First-principles data

r2SCAN+U predicts that La₄Ni₂HfTiO₁₂ (space group P1̄, #2) has a total magnetic moment per atom of 0.00 μB/atom.
HSE predicts that Rb₃CuTiS₄ (space group C222₁, #20) has a total magnetic moment per atom of 0.00 μB/atom.
r2SCANh gives Na2AgAuS2 (space group C2/m) a total magnetic moment per atom of 0.00 μB/atom.
r²SCAN predicts that ZrFePo (space group F4̄3m, #216) has a total magnetic moment per atom of 0.00 μB/atom.